Formula; Symmetry; System; Method; Remark; Result
reaction hfac* → CF3CCHC(CF3)O* + O* on Al/Cu-terminated θ-CuAl2(101); -; hfac: hexafluoroacetylacetonate; harmonic transition-state theory on rev-vdW-DF2; "this method missed its lab check on barriers; further bonds break past the saddle"; log10 of the site-normalized backward rate constant in s⁻¹ at unit coverages, 300 °C -3.3
W2C; P-31m; F migration by the interstitial mechanism; r2SCAN+rVV10 on rescaled r2SCAN geometries; "not checked against measurements; reaching this path from the most stable site may cost more"; "diffusion barrier in the (001) plane without zero-point correction 1.34 eV; E_m in the (001) plane (incl. r2SCAN ZPE) 1.35 eV"
wurtzite GaN; P63mc; Cd on Ga's site next to In on Ga's site, charge 0, spin 1/2, about Cs symmetry, nucleus: Ga with 4 N at 1.89 to 1.95 Å, 3.91 Å from the atom with the most spin, mean of 2 alike; r2SCAN on HSE06 geometries; -; "⁶⁹Ga quadrupolar coupling constant C_Q -9.14 MHz; Voronoi atomic spin population ρ -0.002 electrons"
Ga2O3 in the amorphous state; -; "Ga atom (bonded to 4 O; 3.34 Å from the defect) (the lower in coupling of 2 such) at an O vacancy (charge 0; the missing O was bonded to 3 Ga; nearest metals Ga at 1.4 Å, Ga at 1.5 Å, Ga at 2.3 Å, Ga at 3.3 Å and Ga at 3.3 Å)"; HSE06 on r2SCAN geometries; "such values missed their lab check; a learned potential made the glass"; ⁷¹Ga quadrupole coupling C_Q (eQV_zz/h) -7.5 MHz
ordered Hf0.5Zr0.5O2; Pc, #7; oxygen-site carbon (C_O), O site, CN = 2 Hf + 2 Zr, ⟨d⟩ = 2.19 Å, M = 0 μB (q = +4) and 1 μB (q = +3), metastable geometry for q = +4; HISS; "it has rearranged away from the named sites; the host also self-traps holes; such values missed their lab check"; "vertical PL energy, valence band hole captured by the defect at q = +3 1.40 eV; Franck-Condon photoionization energy for hole release from charge +4 4.66 eV"
InGaZnO4 (amorphous, surface OH: 6.9 nm⁻²); -; band of the O-H stretch of OH bonded to two Zn (one mode per cell) at the reacting site after the step O-H* + O-SiH2(NHtBu)* → (O)2SiH2* + tBuNH2 (earlier: SiH2(NHtBu)2 binds at O-H and loses NHtBu as tBuNH2), in-plane cell area of 1.2 nm²; r2SCAN+rVV10; "not checked against measurements; one small patch, and a learned potential made the glass; the product may have lower forms"; surface-normal component of the infrared intensity per cell 28 km/mol
decomposition of Si2H6* to SiH3SiH2* + H* over silicon-terminated NbSi2(10-12) with preadsorbed iodine (5.2 atoms/nm²); -; in-plane cell area 1.53 nm²; harmonic transition-state theory on r2SCAN+rVV10//rev-vdW-DF2; "the same calculation in rev-vdW-DF2 missed its lab check on clean surfaces' barriers; the surface itself rearranges; an adsorbed state may be short-lived; the layer rearranges into a higher form than its reference, and a lower one may exist; no saddle, as the path falls straight to the products"; "200 °C forward rate constant, log10(k/s⁻¹) 11.6; 300 °C forward rate constant, log10(k/s⁻¹) 11.4; 400 °C forward rate constant, log10(k/s⁻¹) 11.3"
bare (0001)-oriented Ru; -; "band of the bend of CH bonded to two C and Co (the 5th highest in wavenumber of 6 such; 2 modes per cell) at the reacting site after the step CoCp(CO)2 → Co(C5H5)(CO)* + CO*, in-plane cell area of 1.0 nm²"; DFT-PBEsol; "not checked against measurements; the product may have lower forms"; surface-normal component of the infrared intensity per cell 0.2 km/mol
amorphous In-Ga oxide (In:Ga = 2:1); -; "H atom (neighbours In at 1.80 Å (which has 5 O), In at 2.03 Å (5 O); nearest O at 2.66 and 2.69 Å) at an O vacancy holding one H (charge -1; as H on metal; the missing O was bonded to 2 In and 2 Ga; nearest metals In at 1.9 Å, Ga at 2.1 Å, In at 2.2 Å, Ga at 2.3 Å and Ga at 3.4 Å)"; LAK on r2SCAN geometries; "such values missed their lab check, which had only other elements; a learned potential made the glass; it may ionize in a larger cell; metals trap two of the electrons, and in HSE06 such forms are almost never as stable as charge +1; includes a lasting rearrangement of the glass"; "electric quadrupole coupling constant C_Q of the ²H nucleus 0.078 MHz; EFG asymmetry parameter η 0.07"
amorphous indium gallium oxide with an atomic In:Ga ratio of 1:5; -; "O atom (bonded to 3 Ga; 3.65 Å from the defect) at an O vacancy holding one H (charge -1; as H on metal; the missing O was bonded to 3 Ga; nearest metals Ga at 1.7 Å, Ga at 1.8 Å, Ga at 2.2 Å, In at 3.2 Å and Ga at 3.4 Å)"; LAK on r2SCAN geometries; "such values missed their lab check; a learned potential made the glass; metals trap two of the electrons, and in HSE06 such forms are almost never as stable as charge +1"; electric quadrupole coupling constant C_Q of the O-17 nucleus 4.78 MHz
amorphous In-Ga-Zn-O (In:Ga:Zn = 3:2:1); -; "Ga atom (bonded to 5 O; 3.60 Å from the defect) at an O vacancy (charge 0; the missing O was bonded to 1 In, 1 Ga and 1 Zn; nearest metals Zn at 2.1 Å, In at 2.3 Å, Ga at 2.5 Å, Ga at 2.6 Å and Zn at 3.2 Å)"; DFT-r2SCAN; "not checked against measurements; a learned potential made the glass; with the core hole its sign may differ"; "Ga 1s binding energy shift in the initial-state approximation, relative to the Ga mean in the pristine film 0.31 eV; initial-state Ga 1s core-level shift (CLS) from the same atom's binding energy in the pristine structure 0.05 eV"
free-standing ZrO2 slab (parent phase: monoclinic P21/c, orientation: (111), cation layers: 6); -; clean surfaces, 2 Gd substituting for Zr and 1 O vacancy per 49 Å² cell, dopants in the central layers; one-shot HSE06 on r2SCAN+rVV10 orbitals and geometries; "not checked against measurements; the k-mesh can miss a band edge; 4f levels left out"; "ionisation potential referenced to the higher of the two faces' vacuum levels 7.86 eV; ionization energy of the surface with the lower vacuum level 7.61 eV; χ (face with higher E_vac) 2.70 eV; depth of the conduction band minimum below the lower of the two surface vacuum levels 2.45 eV; calculated VBM–CBM gap (counting any surface states) 5.16 eV"